harmonic transition-state theory on r2SCAN+rVV10//rev-vdW-DF2 gives the surface reaction CHCCH(CH)O_ads → CHCHO_ads + CHC_ads over Ir(100) (remark: the same calculation in rev-vdW-DF2 missed its lab check on barriers) a log10(k_1/s⁻¹), forward step, T = 200 °C of 6.0, a log10(k_1/s⁻¹), forward step, T = 300 °C of 7.3, a log10(k_1/s⁻¹), forward step, T = 400 °C of 8.3 and a log10 of the reverse rate constant in s⁻¹ at 300 °C, per site at unit coverages of -1.5. harmonic transition-state theory on RPBE//rev-vdW-DF2 predicts that CH₃CHCH* → CH₃CCH* + H* on Rh(100) has a log10(k_1/s⁻¹), forward step, T = 200 °C of 12.6, a log10(k_1/s⁻¹), forward step, T = 300 °C of 12.7, a log10(k_1/s⁻¹), forward step, T = 400 °C of 12.8 and a log10 of the reverse rate constant in s⁻¹ at 300 °C, per site at unit coverages of 5.7.